TiAuZn₂ [F-43m], using the TiPdZn₂ cell parameters
functional: HSE12
mean density of states in a window of roughly ±0.2 eV centred on EF: 0.343 states/eV per atom
mean Fermi velocity ⟨vF⟩: 5.874 10⁵ m/s

MgAu2Al [P4/mmm]
functional: SCAN+rVV10
mean density of states in a window of roughly ±0.2 eV centred on EF: 0.243 states/eV per atom
mean Fermi velocity ⟨vF⟩: 11.73 10⁵ m/s

CaTiSb2 [R3m]
functional: r2SCAN+SOC
mean density of states in a window of roughly ±0.2 eV centred on EF: 0.392 states/eV per atom

SrAu3 [R-3m], on the lattice of SrZn3
functional: vdW-DF-cx
mean density of states in a window of roughly ±0.2 eV centred on EF: 0.235 states/eV per atom
mean Fermi velocity ⟨vF⟩: 8.216 10⁵ m/s

Cd₄Co [I4/m], (001) plane strained biaxially by +2.25%
functional: vdW-DF3-opt2
remark: doubtful
mean density of states in a window of roughly ±0.2 eV centred on EF: 0.479 states/eV per atom
strain energy: -3.061 meV atom⁻¹
average in-plane stress (σxx + σyy)/2 (tensile > 0): -1.071 GPa

TaTi₂C₂N [P3m1]
functional: r2SCAN
mean density of states in a window of roughly ±0.2 eV centred on EF: 0.323 states/eV per atom
unscreened plasma energy averaged over polarisation directions: 5.401 eV
ωp (basal plane): 5.874 eV
ħω_p,c: 4.303 eV
ρ0λ averaged over transport directions: 10.93 10⁻¹⁶ Ω m²
basal-plane resistivity scaling figure of merit (ρ0λ): 9.593 10⁻¹⁶ Ω m²

SrAuGe₃ [I4mm], using the SrAuSn₃ cell parameters
functional: r2SCAN
mean density of states in a window of roughly ±0.2 eV centred on EF: 0.405 states/eV per atom
unscreened plasma energy averaged over polarisation directions: 4.718 eV
ωp (basal plane): 5.620 eV
ρ0λ averaged over transport directions: 18.52 10⁻¹⁶ Ω m²
basal-plane resistivity scaling figure of merit (ρ0λ): 13.53 10⁻¹⁶ Ω m²
ρ0 × λ (∥ c): 70.69 10⁻¹⁶ Ω m²

ZrTi₂PdO [I4/mcm]
functional: WC
mean density of states in a window of roughly ±0.2 eV centred on EF: 0.845 states/eV per atom

YTiPtPd [F-43m], using the YScPtPd cell parameters
functional: r2SCAN
mean density of states in a window of roughly ±0.2 eV centred on EF: 1.138 states/eV per atom
mean Fermi velocity ⟨vF⟩: 3.094 10⁵ m/s

Sr₂AlAu [Amm2]
functional: HSEsol
mean density of states in a window of roughly ±0.2 eV centred on EF: 0.607 states/eV per atom
mean Fermi velocity ⟨vF⟩: 4.926 10⁵ m/s

TaCoGe [P4/nmm], using the ZrCoGe cell parameters
functional: PBEsol
mean density of states in a window of roughly ±0.2 eV centred on EF: 0.510 states/eV per atom

ScCd₂ [P6/mmm], using the ScZn₂ cell parameters
functional: LDA
mean density of states in a window of roughly ±0.2 eV centred on EF: 0.710 states/eV per atom
mean Fermi velocity ⟨vF⟩: 4.541 10⁵ m/s

NbCrN [P4/nmm], ε_[001] = -2%, uniaxial
functional: r2SCAN+SOC
mean density of states in a window of roughly ±0.2 eV centred on EF: 0.370 states/eV per atom
strain energy: 6.846 meV atom⁻¹
applied uniaxial stress (σ > 0 for tension): -10.14 GPa

LuCoIrGe2 [I-4m2], +1.5% biaxial strain in the (001) plane
functional: rMS-RPBEl
mean density of states in a window of roughly ±0.2 eV centred on EF: 0.395 states/eV per atom
strain energy: 5.865 meV atom⁻¹
average in-plane stress (σxx + σyy)/2 (tensile > 0): 4.149 GPa

YInSc₂Te₂ [P4mm], (001) plane strained biaxially by +1.6%
functional: WC
mean density of states in a window of roughly ±0.2 eV centred on EF: 0.968 states/eV per atom

CaScRh₂ [P4/mmm], using the CaYRh₂ cell parameters
functional: HSE03+SOC
remark: doubtful
mean density of states in a window of roughly ±0.2 eV centred on EF: 0.374 states/eV per atom
mean Fermi velocity ⟨vF⟩: 6.043 10⁵ m/s

TaMoS₃Te [P3m1], (0001) plane strained biaxially by -2%
functional: rVV10
remark: doubtful: two programs disagree under rVV10
mean density of states in a window of roughly ±0.2 eV centred on EF: 0.763 states/eV per atom
maximum local spin moment: 0.000 μB
strain energy: 8.022 meV atom⁻¹

YSc₂S₃ [P-3m1]
functional: PBEsol
mean density of states in a window of roughly ±0.2 eV centred on EF: 0.465 states/eV per atom
G_VRH: 55.57 GPa
E_VRH: 142.2 GPa
elastic stiffness coefficient c11: 177.6 GPa
elastic stiffness coefficient c12: 56.71 GPa
elastic stiffness coefficient c13: 87.16 GPa

W₂MoPt [Pmmm]
functional: HSE06
mean density of states in a window of roughly ±0.2 eV centred on EF: 0.555 states/eV per atom
mean Fermi velocity ⟨vF⟩: 5.967 10⁵ m/s

1T-PdSe2 [P-3m1], at 2 GPa
functional: optPBE-vdW
mean density of states in a window of roughly ±0.2 eV centred on EF: 0.428 states/eV per atom
mean Fermi velocity ⟨vF⟩: 5.475 10⁵ m/s

Ta₂VFeCo₂ [C2/m]
functional: rVV10
mean density of states in a window of roughly ±0.2 eV centred on EF: 1.152 states/eV per atom

PdAl₂ [Fm-3m], shear strain of +4.5% between the [110] and [001] directions
functional: PBEsol
mean density of states in a window of roughly ±0.2 eV centred on EF: 0.384 states/eV per atom
mean Fermi velocity ⟨vF⟩: 10.43 10⁵ m/s
strain energy: 3.646 meV atom⁻¹
tangential stress: 1.702 GPa

Ti₂W₂C₃ [I4/mmm]
functional: HSE06
mean density of states in a window of roughly ±0.2 eV centred on EF: 0.381 states/eV per atom

TaNb3Au2 [Amm2], on the lattice of TaMo3Au2
functional: LDA
mean density of states in a window of roughly ±0.2 eV centred on EF: 0.563 states/eV per atom